Calculated properties

| formula | symmetry | case | theory | ε⊥ (normal to the (0001) plane) [%] |
|---|---|---|---|---|
| hexagonal CuLuSi | P6₃mc, #186 | biaxial ε∥ = +2%, (0001) plane | r²SCAN | -2.585 |